{"formula": "Ti2PtAl3", "sg": "P3m1", "xc": "r2SCAN-L", "DOS near EF (about ±0.2 eV) [states/eV per atom]": 0.591}
{"formula": "4H-Ge", "case": "biaxially strained by +3.6% in the (11-20) plane", "xc": "GFN1-xTB (tight binding)", "strain energy per atom [meV atom⁻¹]": 24.12, "mean in-plane stress σ∥ (positive = tensile) [GPa]": 4.199}